At the DFT-r2SCAN level, CuCr₄TiSe₈ (copper chromium titanium selenide) in F4̄3m shows a ΔE_f of -0.8 eV per atom.

At the r2SCAN+rVV10 level, Ca3Bi2 in P-3m1 shows a mean net atomic charge of Ca from Bader analysis of 1.38 e and a mean net atomic charge of Bi from Bader analysis of -2.08 e.